Simulation summary

With DFT-r2SCAN, we obtain for the (100) surface of Ag2SiS3 (P21/c) (ending in Ag over S) an average surface stress (f_xx + f_yy)/2 (positive in tension) of -0.8 N/m.